Simulation summary

Crystal & Space group & Case & lab value & Functional & Remark & Formation energy per atom [eV per atom] \\
\hline
Cr4AuGeC2 & P-6m2 & - & - & PBEsol & - & -0.10 \\
orthorhombic Br2ITi & Cmcm, no. 63 & - & - & LDA & doubtful: it includes the strain energy of another functional's geometry & -1.70 \\
tetragonal double perovskite AgAuCl6Cs2 & - & - & - & r²SCAN & - & -1.32 \\
orthorhombic HfRhSi & Pnma, no. 62 & - & - & r2SCAN+SOC & - & -1.12 \\
tetragonal AgF5HSb & I4mm, no. 107 & - & - & SevenNet-0 (machine-learned potential) & - & -1.60 \\
Mg2SbAsSe6 & R3 & - & - & PET-OMAD-S+D3(BJ) (machine-learned potential) & - & -0.44 \\
rhombohedral CaCu2Si & R-3m, no. 166 & - & - & PBEsol & - & -0.32 \\
monoclinic Al4In2N3P3 & Cm, no. 8 & - & - & PBEsol & - & -0.33 \\
hexagonal O3W & P6_3/mcm, no. 193 & - & O3W (monoclinic, P21/c): formation enthalpy -842.7 kJ/mol (298 K) & PBEsol & - & -2.20 \\
fergusonite LaNbO4 & C2/c, no. 15 & - & - & HSE06 & - & -3.27 \\
orthorhombic AsCdPSr2 & Cmc2_1, no. 36 & - & - & BEEF-vdW & doubtful: it includes the strain energy of another functional's geometry & -0.95 \\
monoclinic Hg2S6SeZn5 & Cm, no. 8 & - & - & PBEsol & - & -0.62 \\
monoclinic ordered HfSe1.5Te0.5 & Pm, no. 6 & sheet, 1 ML & - & MACE-MPA-0 (machine-learned potential) & doubtful: it includes the strain energy of another functional's geometry & -1.22 \\
rhombohedral BiIr4Sb3Se4 & R3, no. 146 & - & - & r²SCAN & - & -0.50 \\
orthorhombic Br5P & Pbcm, no. 57 & - & formation enthalpy -269.9 kJ/mol (298.15 K) & HSE06 & doubtful: it includes the strain energy of another functional's geometry & -0.42 \\
orthorhombic IrMo4RuW2 & Pmmm, no. 47 & - & - & vdW-DF3-opt1 & - & -0.01 \\
monoclinic Hf2SSe5Ta & Cm, no. 8 & - & - & rVV10 & - & -1.14 \\
tetragonal Ca4InZn3 & I4/mmm, no. 139 & - & - & PBEsol & - & -0.28 \\
orthorhombic Al4Cu2Ir & Cmmm, no. 65 & - & - & r²SCAN & - & -0.53 \\
NdBiSbO4I & I4/mmm & - & - & r²SCAN & doubtful: it includes the strain energy of another functional's geometry & -2.11 \\
rhombohedral Bi8Pd3Pt & R-3, no. 148 & - & - & HSE06 & doubtful: it includes the strain energy of another functional's geometry & -0.30 \\
cubic BaIn2O4 & Fd-3m, no. 227 & - & - & PBEsol & - & -1.97 \\
PtTa2Te2Se4 & C2/m & - & - & optB88-vdW & doubtful: it includes the strain energy of another functional's geometry & -0.57 \\
Ti2RhN & R-3m & - & - & MACE-MPA-0 (machine-learned potential) & - & -1.22 \\
orthorhombic ordered B3Al0.5In0.5Sb3As & Fmm2, no. 42 & - & - & HSE06 & doubtful: it includes the strain energy of another functional's geometry & 0.26 \\
Ca2Sn2TeSeO12 & C2 & - & - & MACE-MPA-0 (machine-learned potential) & - & -1.83 \\
trigonal Fe2O6Y & P-31m, no. 162 & - & - & r2SCAN-L & doubtful: it includes the strain energy of another functional's geometry & -2.05 \\
NdRh2P2 & P4/nmm & - & - & PBEsol & - & -1.16 \\
monoclinic ordered WTe0.25S1.75 & Pm, no. 6 & - & - & vdW-DF2 & doubtful: it includes the strain energy of another functional's geometry & -0.58 \\
orthorhombic ordered Hf0.5Ti0.5WO4 & Cmm2, no. 35 & - & - & r²SCAN & - & -2.73 \\
Cu8Te3SeS4 & P1 & - & - & r²SCAN & - & -0.08 \\
rhombohedral Cl6InKTiTl & R3, no. 146 & - & - & vdW-DF & - & -1.86 \\